Task: estimate the r2SCAN result for Y2Fe3Co [R-3m].
Answer: reflectance at a wavelength of 450 nm 52 %, reflectance at a wavelength of 550 nm 55 %, reflectance at a wavelength of 633 nm 59 % and reflectance at a wavelength of 650 nm 60 %

Q: What does r2SCAN+rVV10 give for LaCu2Sb2O4Se2 [I4/mmm, tetragonal]?
A: The reflectance at a wavelength of 450 nm is 23 %, the reflectance at a wavelength of 550 nm is 25 %, the reflectance at a wavelength of 633 nm is 23 % and the reflectance at a wavelength of 650 nm is 24 %.

Task: estimate the r2SCAN+rVV10 result for GeAsTe2 [Pmmm, orthorhombic].
Answer: reflectance at a wavelength of 450 nm 84 %, reflectance at a wavelength of 550 nm 84 %, reflectance at a wavelength of 633 nm 85 % and reflectance at a wavelength of 650 nm 84 %

Task: estimate the r2SCAN result for HfAgZn14 [Amm2, orthorhombic].
Answer: reflectance at a wavelength of 450 nm 72 %, reflectance at a wavelength of 550 nm 71 %, reflectance at a wavelength of 633 nm 71 % and reflectance at a wavelength of 650 nm 71 %

Task: estimate the r2SCAN result for SmGa [Cmcm].
Answer: reflectance at a wavelength of 450 nm 42 %, reflectance at a wavelength of 550 nm 43 %, reflectance at a wavelength of 633 nm 43 % and reflectance at a wavelength of 650 nm 43 %

Task: estimate the r2SCAN result for Ca4RhPd [C2/c, monoclinic].
Answer: reflectance at a wavelength of 450 nm 42 %, reflectance at a wavelength of 550 nm 52 %, reflectance at a wavelength of 633 nm 56 % and reflectance at a wavelength of 650 nm 56 %

Task: estimate the r2SCAN result for α-BaAl2Ge2.
Answer: reflectance at a wavelength of 450 nm 56 %, reflectance at a wavelength of 550 nm 55 %, reflectance at a wavelength of 633 nm 51 % and reflectance at a wavelength of 650 nm 50 %

Task: estimate the r2SCAN result for La2Mg4NiPt [Amm2].
Answer: reflectance at a wavelength of 450 nm 58 %, reflectance at a wavelength of 550 nm 62 %, reflectance at a wavelength of 633 nm 61 % and reflectance at a wavelength of 650 nm 60 %

Task: estimate the r2SCAN result for ZrSbH [P-6m2, hexagonal].
Answer: reflectance at a wavelength of 450 nm 42 %, reflectance at a wavelength of 550 nm 53 %, reflectance at a wavelength of 633 nm 55 % and reflectance at a wavelength of 650 nm 55 %

Q: What does r2SCAN give for CaLaPd4Sn2 [P-6m2]?
A: The reflectance at a wavelength of 450 nm is 37 %, the reflectance at a wavelength of 550 nm is 38 %, the reflectance at a wavelength of 633 nm is 55 % and the reflectance at a wavelength of 650 nm is 58 %.

Task: estimate the r2SCAN result for Au3Sn2Ge [Cmc21].
Answer: reflectance at a wavelength of 450 nm 70 %, reflectance at a wavelength of 550 nm 70 %, reflectance at a wavelength of 633 nm 69 % and reflectance at a wavelength of 650 nm 69 %

Task: estimate the r2SCAN result for HfFe4Ag [F-43m, cubic].
Answer: reflectance at a wavelength of 450 nm 51 %, reflectance at a wavelength of 550 nm 57 %, reflectance at a wavelength of 633 nm 60 % and reflectance at a wavelength of 650 nm 61 %